{"compound": "CO4Ti", "space_group": "R-3m, #166", "system": "at 8 GPa", "method": "PBE", "atomic volume [Å3/atom]": 15.2}
{"compound": "AlF5Ta", "space_group": "Immm, #71", "method": "PBE+D3(BJ)", "atomic volume [Å3/atom]": 13.5}
{"compound": "LaTe2", "space_group": "P63/mmc, #194", "method": "LDA", "remark": "doubtful: it includes the strain energy of another functional's geometry", "E_form [eV per atom]": -1.04}
{"compound": "HfN5TiZr3", "space_group": "Cm, #8", "system": "under uniaxial strain of -2.4% in the [001] direction", "method": "PBEsol", "lattice constant a [Å]": 10.50, "cell length b [Å]": 3.195, "lattice parameter c [Å]": 7.578, "crystal density [g/cm³]": 8.490, "mean distance to the closest neighbouring atom [Å]": 2.201, "minimum distance from N to its nearest neighbors [Å]": 2.166}
{"compound": "beta′-AgZn", "system": "under uniaxial strain of +1% in the [111] direction", "method": "PBE+SOC", "D(E) averaged from about 0.2 eV below to about 0.2 eV above EF [states/eV per atom]": 0.241, "Fermi-surface average of vF [10⁵ m/s]": 14.75}
{"compound": "Ni2O7Tc2", "space_group": "I41/amd, #141", "method": "PBE+U", "lattice constant a [Å]": 7.068, "lattice parameter c [Å]": 9.963}
{"compound": "BiSbSe2Te", "system": "nanosheet, +4% uniaxial strain along the shortest lattice vector", "method": "PBE+D3(BJ)", "energy difference ΔE with respect to the unstrained lattice [meV per atom]": 7.723, "uniaxial stress as force per unit width (positive for tension) [N/m]": 2.106}
{"compound": "ordered Hf0.25Ti0.75O2", "space_group": "Immm, #71", "system": "under uniaxial strain of -1% in the [010] direction", "method": "GFN1-xTB (tight binding)", "energy difference ΔE with respect to the unstrained lattice [meV per atom]": 0.814, "σ_uniaxial (tensile > 0) [GPa]": -2.683}
{"compound": "CrF5Hg2O", "space_group": "P31, #144", "method": "PBE+U", "lattice constant a [Å]": 5.731, "lattice parameter c [Å]": 14.35}
{"compound": "CoNi2Cu2", "space_group": "I4/mmm", "method": "WC", "magnetic moment [μ_B/atom]": 0.55}
{"compound": "Ni", "space_group": "Fm-3m", "method": "PBE", "incompressibility [GPa]": 197, "experiment": "bulk modulus = 177.3 GPa (fcc)"}
{"compound": "HfTi2GeO8", "space_group": "Pm", "method": "PBEsol", "atomic volume [Å3/atom]": 17.2}